DFT results

- monoclinic hafnium(IV) oxide [#14], Se_O, mean over directions, uncharged defect, Se relaxed away from the 3-coordinated O lattice site: r2SCAN + T-matrix and Boltzmann transport (remark: this method missed its lab check; the host's anharmonic force constants fit less well than usual) defect concentration giving ΔκL/κL,0 = −10% at 300 K 3.8e+19 cm^-3, defect concentration giving ΔκL/κL,0 = −50% at 300 K 6.1e+20 cm^-3